First-principles data

orthorhombic Al3GaO10Si2 (#34) by HSE -> calculated band gap 6.41 eV
tetragonal MoTa7 (#123) by PET-OMat-S (machine-learned potential) (remark: without LO-TO splitting) -> highest zone-center phonon 182 cm-1
triclinic S3Se3TiZr2 (#1) by HSE06+D3(BJ) -> calculated smallest direct gap 1.352 eV, hole mass (harmonic mean over directions) 0.394 m_e
rhombohedral C2Sc3Y (#166) by HSE12s -> transverse speed of sound in a polycrystal 3.829 km/s, elastic Debye temperature 473.9 K
Ba2MgH6 (P-3m1) by PET-OMAD-S (machine-learned potential) -> volume 13.6 Å³/atom
orthorhombic Ag2Pd5Pt (#71) by PET-MAD-S 1.6 (machine-learned potential) -> volume 15.5 Å³/atom
tetragonal Bi4Cd2PbSn (#82) by HISS -> volume 38.1 Å³/atom
tetragonal LaPt2Zn2 (#123) by GGA-PBEsol -> lowest optical phonon at the zone centre (negative if imaginary) 73.19 cm⁻¹, resistivity from phonons at 300 K (in the basal plane) 15.63 μΩ cm, resistivity from phonons at 300 K (along c) 38.17 μΩ cm, electron-phonon coupling constant λ 0.485, electrons' mean free path at 300 K 6.762 nm
AgNb3O8 (C2/c) by HISS -> electron effective mass 1.45 m_e
orthorhombic Al3N2P (#44), under biaxial strain of -1.6% in the (001) plane by GGA-PBEsol -> lowest optical phonon at the zone centre (negative if imaginary) 170.7 cm⁻¹
monoclinic InO4Ta (#14) by r²SCAN -> highest zone-centre vibration of the computed cell 852.0 cm⁻¹
hexagonal InNi3Sn2 (#191), under biaxial strain of -3% in the (0001) plane by HSE -> calculated band gap 0.00 eV